{"compound": "In2AlAsSb2", "space_group": "Cm", "system": "Ge substituting for Al, 1 in 5", "method": "PET-OMat-S (machine-learned potential)", "ΔE_sub [eV]": 0.91}
{"compound": "rhombohedral ordered Sn0.5Ge0.5S0.5Te0.5", "space_group": "R3m", "system": "antimony on the tin site, 1 in 7", "method": "revPBE", "remark": "doubtful: it includes the strain energy of another functional's geometry", "ΔE_sub [eV]": 1.26}
{"compound": "GeSi3", "space_group": "P-4m2", "system": "In substituting for Ge, 1 in 8", "method": "GGA-PBEsol", "remark": "doubtful", "ΔE_sub [eV]": 1.11}
{"compound": "WMo3Se4Te4", "space_group": "P3m1", "system": "I substituting for Te (site 1 of 4), 1 in 12", "method": "PET-OMat-S+D3(BJ) (machine-learned potential)", "ΔE_sub [eV]": 0.41}
{"compound": "Ge5Si7", "space_group": "P3m1", "system": "Al substituting for Si (site 4 of 7), 1 in 21", "method": "r²SCAN", "remark": "doubtful: it includes the strain energy of another functional's geometry", "ΔE_sub [eV]": 0.56}
{"compound": "monoclinic MgO3Ti", "space_group": "C2/m", "system": "phosphorus on the oxygen site (3-fold site), 1 in 18", "method": "GGA-PBE", "remark": "doubtful: it includes the strain energy of another functional's geometry", "ΔE_sub [eV]": 7.04}
{"compound": "trigonal Al2AsCaIn", "space_group": "P3m1", "system": "lead on the aluminum site (4-fold site), 1 in 12", "method": "LDA", "remark": "doubtful: it includes the strain energy of another functional's geometry", "ΔE_sub [eV]": 0.59}
{"compound": "Na2AlInSi4O12", "space_group": "C2", "system": "Li substituting for Na (site 2 of 2), 1 in 4", "method": "r²SCAN", "remark": "doubtful: it includes the strain energy of another functional's geometry", "ΔE_sub [eV]": -0.04}
{"compound": "InSe", "space_group": "Pnnm", "system": "Pb substituting for In, 1 in 16", "method": "GGA-PBEsol", "remark": "doubtful", "ΔE_sub [eV]": 0.37}
{"compound": "chalcopyrite As2MgSi", "space_group": "I-42d", "system": "germanium on the arsenic site, 1 in 16", "method": "vdW-DF2", "remark": "doubtful: it includes the strain energy of another functional's geometry", "ΔE_sub [eV]": 1.33}
{"compound": "WGeSi", "space_group": "Cm", "system": "Ga substituting for Si (next to 5 Ge and 5 W), 1 in 12", "method": "GGA-PBEsol", "ΔE_sub [eV]": 0.37}
{"compound": "cubic ordered Hf0.25Zr0.75N", "space_group": "Pm-3m", "system": "carbon on the nitrogen site (next to 6 Zr), 1 in 32", "method": "r²SCAN", "remark": "doubtful", "ΔE_sub [eV]": 1.61}
{"compound": "cubic PdSe2", "space_group": "Pa-3", "system": "phosphorus on the selenium site, 1 in 16", "method": "PW91", "remark": "doubtful: it includes the strain energy of another functional's geometry", "ΔE_sub [eV]": -0.14}
{"compound": "trigonal ordered NbSe1.75Te0.25", "space_group": "P3m1", "system": "tantalum on the niobium site (site 4 of 4), 1 in 12", "method": "GGA-PBE", "remark": "doubtful: it includes the strain energy of another functional's geometry", "ΔE_sub [eV]": 0.08}
{"compound": "orthorhombic ordered Ta0.5Nb0.5P", "space_group": "Imm2", "system": "sulfur on the phosphorus site (next to 4 Nb and 2 Ta), 1 in 18", "method": "GGA-PBE", "remark": "doubtful: it includes the strain energy of another functional's geometry", "ΔE_sub [eV]": -0.13}
{"compound": "rhombohedral ordered Si0.5Ge0.5", "space_group": "R-3m", "system": "phosphorus on the germanium site (next to 4 Ge), 1 in 16", "method": "PW91", "remark": "doubtful: it includes the strain energy of another functional's geometry", "ΔE_sub [eV]": 0.46}
{"compound": "CoNiSi4", "space_group": "R-3m", "system": "Pt substituting for Co, 1 in 4", "method": "revPBE", "ΔE_sub [eV]": 0.50}
{"compound": "R8 Si", "system": "substitutional arsenic (site 1 of 2), 1 in 32", "method": "LAK", "remark": "doubtful: it includes the strain energy of another functional's geometry", "ΔE_sub [eV]": 0.71}
{"compound": "orthorhombic AuBaLaSi3", "space_group": "Amm2", "system": "bismuth on the silicon site (site 1 of 6), 1 in 12", "method": "r²SCAN", "ΔE_sub [eV]": 0.14}
{"compound": "CaF2-type NiSi2", "system": "palladium on the nickel site, 1 in 8", "method": "PET-OMat-S (machine-learned potential)", "ΔE_sub [eV]": 0.66}
{"compound": "monoclinic ordered AlSe0.625S0.375", "space_group": "Pm", "system": "cadmium on the aluminum site (site 7 of 8), 1 in 16", "method": "LDA", "remark": "doubtful: it includes the strain energy of another functional's geometry", "ΔE_sub [eV]": 1.63}
{"compound": "rhombohedral ordered Ba0.5Sr0.5TiO3", "space_group": "R3m", "system": "chlorine on the oxygen site (6-fold site), 1 in 18", "method": "revPBE", "remark": "doubtful: it includes the strain energy of another functional's geometry", "ΔE_sub [eV]": 2.98}
{"compound": "monoclinic Al4Cu3", "space_group": "C2/m", "system": "cadmium on the aluminum site (next to 5 Al and 7 Cu), 1 in 20", "method": "PET-OMat-S (machine-learned potential)", "ΔE_sub [eV]": 0.61}
{"compound": "BaSrCa2N2Cl2", "space_group": "R3m", "system": "Te substituting for Cl (next to 3 Ca and 3 Sr), 1 in 8", "method": "GGA-PBE", "ΔE_sub [eV]": 2.96}
{"compound": "ScZnInO4", "space_group": "R3m", "system": "Sn substituting for In, 1 in 4", "method": "LDA", "remark": "doubtful: it includes the strain energy of another functional's geometry", "ΔE_sub [eV]": 1.08}
{"compound": "rhombohedral ordered Mg0.5Zn0.5O", "space_group": "R-3m", "system": "fluorine on the oxygen site, 1 in 14", "method": "SevenNet-l3i5 (machine-learned potential)", "ΔE_sub [eV]": 0.50}
{"compound": "Hf2Si3C5", "space_group": "P3m1", "system": "Y substituting for Hf (site 1 of 2), 1 in 8", "method": "GGA-PBEsol", "ΔE_sub [eV]": 2.26}
{"compound": "W4Se5S3", "space_group": "Cm", "system": "Bi substituting for S (site 1 of 3), 1 in 6", "method": "LDA", "remark": "doubtful: it includes the strain energy of another functional's geometry", "ΔE_sub [eV]": 3.10}
{"compound": "monoclinic ordered MoS0.75Se0.5Te0.75", "space_group": "Cm", "system": "iodine on the tellurium site (site 3 of 3), 1 in 6", "method": "PBE+D3(BJ)", "ΔE_sub [eV]": 0.53}
{"compound": "trigonal ordered In0.25Al0.75N", "space_group": "P3m1", "system": "zinc on the aluminum site (site 1 of 3), 1 in 12", "method": "MACE-MPA-0 (machine-learned potential)", "ΔE_sub [eV]": 3.51}
{"compound": "monoclinic ordered Sn0.25Ge0.25Si0.5O2", "space_group": "Pm", "system": "bismuth on the tin site, 1 in 4", "method": "LDA", "remark": "doubtful: it includes the strain energy of another functional's geometry", "ΔE_sub [eV]": 4.11}
{"compound": "In4TeSe2S", "space_group": "P3m1", "system": "Cl substituting for Se (site 2 of 2), 1 in 8", "method": "PET-OMat-S+D3(BJ) (machine-learned potential)", "ΔE_sub [eV]": -0.29}